MgTe3Zn2, (100) surface slab, ~11 Å slab cut parallel to the {110} planes of the cubic parent structure
functional: HSE06
calculated energy gap: 2.82 eV

monoclinic hafnium zirconate [C2/m], freestanding sheet, number of layers: 2
functional: GLLB-SC
calculated energy gap: 7.51 eV

GeSiO4 [P21212], (010) surface, 4.7 Å film
functional: HSE06@PBE
calculated energy gap: 5.64 eV

hexagonal O4SnTi [P6_3mc]
functional: LDA
calculated energy gap: 4.14 eV

orthorhombic AlInN3Sc [Imm2]
functional: optB88-vdW
calculated energy gap: 1.94 eV

monoclinic BiSb3Se2Te4 [Cm], freestanding sheet, number of layers: 2
functional: HSE06
calculated energy gap: 0.65 eV

rhombohedral SbScSe2Te [R3m], freestanding sheet, 1 ML
functional: HSE06
calculated energy gap: 0.96 eV

SnSi2 [I-4m2], (100) surface, 4.1 Å film, hydrogen-capped
functional: LDA
calculated energy gap: 1.30 eV

hexagonal close-packed elemental ruthenium(10-10) surface, film 11.8 angstroms in thickness
functional: LDA
calculated energy gap: 0.00 eV
experiment: bulk Ru (hexagonal, P63/mmc): band gap = 0 eV (a metal, no gap)

titanium(II) hydride, (110) surface slab, with a thickness of about 8 Å
functional: PBE+SOC
calculated energy gap: 0.00 eV

WC-type niobium(III) nitride(11-20) surface [P-6m2], film 14.8 angstroms in thickness
functional: PBEsol
calculated energy gap: 0.00 eV
experiment: bulk NbN (phase not stated): band gap = 0 eV (a metal, no gap)

monoclinic BaGa8Sc [C2/m]
functional: rev-vdW-DF2
calculated energy gap: 0.00 eV

zinc-blende MgSe [F-43m], (110) surface, 4.2 Å film
functional: PBE+D3(BJ)+SOC
calculated energy gap: 3.08 eV
experiment: bulk MgSe (zinc blende, F-43m): band gap = 4.05 eV (300 K)

monoclinic Mo2SeTe3 [Pm], freestanding sheet, 1 ML
functional: PBEsol
calculated energy gap: 0.00 eV

GaAs, (110) film, about 10 Å thick
functional: PBE+D3
calculated energy gap: 0.88 eV

trigonal S7SeSn4 [P3m1], freestanding sheet, number of layers: 2
functional: HSE06@PBE
calculated energy gap: 2.03 eV